First-principles data

With PET-OMat-S (machine-learned potential), we obtain for Hg1 Pb4 Pd1 (I422) a K<sub>0</sub> of 47 GPa.
Calculations on Cd5 S2 Se2 Te1 (I-4m2) with Stillinger-Weber (force field) yield a K<sub>0</sub> of 53 GPa.
With DFT-LDA, we obtain for hexagonal zinc selenide a K<sub>0</sub> of 79 GPa. Experiment gives ZnSe (F-43m) a bulk modulus of 61.8 GPa.
With PET-OMat-S (machine-learned potential), we obtain for Al1 In1 Sb2 (P-4m2) a K<sub>0</sub> of 43 GPa.
With MACE-MPA-0 (machine-learned potential), we obtain for ZrTiV4Si12 (P2) a K<sub>0</sub> of 180 GPa.
With EAM (force field), we obtain for body-centered cubic tantalum a K<sub>0</sub> of 192 GPa. In experiments on it, the bulk modulus is 196.3 GPa.
With r²SCAN, we obtain for Ga1 In1 O3 (R3c) a K<sub>0</sub> of 186 GPa.
With PET-OMAD-S (machine-learned potential), we obtain for hafnium carbide (HfC) (Fm-3m) (on the lattice of TaC) a K<sub>0</sub> of 390 GPa. Experiment gives unstrained HfC (rock salt, Fm-3m) a bulk modulus of 243 GPa (single crystal, from measured single-crystal elastic constants).
With r²SCAN, we obtain for molybdenum dioxide (MoO<sub>2</sub>) (Fd-3m) (on the lattice of MnO2) a K<sub>0</sub> of 141 GPa.
With GFN1-xTB (tight binding), we obtain for Al4 As1 P3 (Amm2) (on the lattice of Ga4P3As) a K<sub>0</sub> of 51 GPa.
With PET-OMat-S (machine-learned potential), we obtain for Au2 Pr2 Sn1 (P4/mbm) a K<sub>0</sub> of 68 GPa.
Calculations on Hf1 N2 Zr1 (P4/mmm) with GGA-PBEsol yield a K<sub>0</sub> of 281 GPa.